DFT results

Task: estimate the HSE06@PBE result for Hf$_2$ZrS$_6$ (space group R$\bar{3}$) ((0001)-plane biaxial strain: +1%).
Answer: calculated minimum vertical band gap 2.504 eV

Experiment gives unstrained SnS2 (P-3m1) a band gap of 2.2 eV (298 K, direct).
Task: estimate the GW (G0W0 from PBE) result for 2H-stannic sulfide ((0001)-plane biaxial strain: -0.8%).
Answer: calculated bandgap energy 2.16 eV

Q: What does r2SCAN+D4 give for Mg$_3$Al$_2$O$_6$ (space group R3m) ((0001)-plane biaxial strain: +1.6%)?
A: The electron effective mass m* is 0.35 m_e.

Task: estimate the PBE result for HfGe (space group P$\bar{3}$m1) (remark: without LO-TO splitting).
Answer: highest phonon wavenumber at q = 0 (without LO–TO splitting) 238 1/cm